Calculated properties

r2SCAN run on Ba2Sr6Ca (C2/m) finished: ρ × λ (worst axis) = 540 ×10⁻¹⁶ Ω m², spin polarisation of the current = -43 %
r2SCAN run on Sr2LaRh (P4/nmm) finished: ρ × λ (worst axis) = 513 ×10⁻¹⁶ Ω m²
r2SCAN+rVV10 run on ordered BaIrSn0.5Si0.5 (P4mm) finished: ρ × λ (worst axis) = 91.7 ×10⁻¹⁶ Ω m²
r2SCAN run on ordered Ba0.5Sr0.5Zn (Pmc21) finished: ρ × λ (worst axis) = 174 ×10⁻¹⁶ Ω m²
r2SCAN run on Y4Mg3Fe (P4/mmm) finished: ρ × λ (worst axis) = 50.1 ×10⁻¹⁶ Ω m²
r2SCAN run on Ba4Pd2In3 (C2/m) finished: ρ × λ (worst axis) = 54.0 ×10⁻¹⁶ Ω m²
r2SCAN run on Sr8AgIn2 (C2/m) finished: ρ × λ (worst axis) = 114 ×10⁻¹⁶ Ω m²
r2SCAN run on BaSr7Ca4 (Cm) finished: ρ × λ (worst axis) = 294 ×10⁻¹⁶ Ω m², spin polarisation of the current = 16 %
r2SCAN run on Y3Al2Si2 (Immm) finished: ρ × λ (worst axis) = 95.5 ×10⁻¹⁶ Ω m²
r2SCAN run on Tm3Co11B4 (P6/mmm) finished: ρ × λ (worst axis) = 21.8 ×10⁻¹⁶ Ω m², spin polarisation of the current = 43 %
r2SCAN run on LaYGaGe (Amm2) finished: ρ × λ (worst axis) = 111 ×10⁻¹⁶ Ω m²
r2SCAN run on YZr3 (P-6m2) finished: ρ × λ (worst axis) = 31.8 ×10⁻¹⁶ Ω m²
r2SCAN run on Ba4AgIn2 (I4/mmm) finished: ρ × λ (worst axis) = 33.1 ×10⁻¹⁶ Ω m²
r2SCAN+rVV10 run on La4SbP2 (Cmcm) finished: ρ × λ (worst axis) = 90.9 ×10⁻¹⁶ Ω m²
r2SCAN run on Sr4RhGe (C2/c) finished: ρ × λ (worst axis) = 190 ×10⁻¹⁶ Ω m²